Within HSE, TiAl₂ in P6/mmm, no. 191 (remark: without LO-TO splitting) is found to have a highest optical phonon frequency at Γ of 419 cm⁻¹.